Calculations on a MnRh(110) slab in Pm-3m (16.9-Å-thick slab) with PW91 yield a density of electronic states g(E) within roughly 0.2 eV on either side of the Fermi level of 0.887 states/eV per atom, a spin polarization near the Fermi level of 60.26 % and a largest on-site spin moment of 3.950 Bohr magnetons.
With DFT-r2SCAN, we obtain for ordered PbS0.75Se0.25 in Pmmm a unit-cell parameter a of 4.261 Å, a b lattice parameter of 6.028 Å, a unit cell dimension c of 8.526 Å, a mass per unit volume of 7.614 g cm⁻³, a mean nearest-neighbour (NN) spacing of 2.993 Å and an average nearest-neighbor distance around S (CN = 6) of 3.004 Å.
Calculations on Si5C3 in P-43m with DFT-PBE yield an atomic volume of 12.7 A^3/atom.
With DFT-PBEsol, we obtain for Sc4AlN5 in C2/m a formation energy of -1.89 eV atom⁻¹.
With DFT-PBEsol, we obtain for neutral V_Ge in HfGeO4 in I41/a (cell size N_atoms = 24) a mean radial shift ⟨Δr⟩ of the defect's first neighbours (negative if inward) of 0.161 Å and a maximum host-atom displacement of 0.183 Å.
With rev-vdW-DF2, we obtain for ordered NbBr2.5Cl1.5 in Cm (remark: doubtful: it includes the strain energy of another functional's geometry) an alloy formation enthalpy from the C2/m parent compounds NbCl4 and NbBr4 of 13.07 meV atom⁻¹.
Calculations on S_P (next to 4 Al) in ordered In0.5Al0.5P0.5Sb0.5 in P-4m2 (1 in every 8 substituted) with DFT (LDA) (remark: doubtful: it includes the strain energy of another functional's geometry) yield a substitutional energy of -0.26 eV.
Calculations on the (001) surface of ferruccite (NaBF4) in Cmcm (3.5 Å film) with PBE+D3(BJ) yield an EA of 1.54 eV.
Calculations on a t-HfO2(100) slab (8.8-Å-thick slab) with revPBE (remark: doubtful: it includes the strain energy of another functional's geometry) yield a surface energy per unit area of 1.21 J/m².
Calculations on a freestanding sheet of WO2 in P63/mmc (4-layer slab) with DFT (LDA) yield an EA of 5.34 eV.
Calculations on a (001) thin film of CsCl (approx. thickness 14 Å, Tl instead of the outermost Cs) with DFT-PBEsol yield a valence band maximum below the vacuum level of 6.17 eV.
With DFT (LDA), we obtain for an ordered Ga0.5Al0.5P0.25As0.75(11-20) slab in R3m (7.9-Å-thick slab) a mean nearest-neighbour (NN) spacing of 2.376 Å, an extent of the slab's atomic coordinates along the surface normal of 6.491 Å and a smallest interatomic separation of 2.304 Å.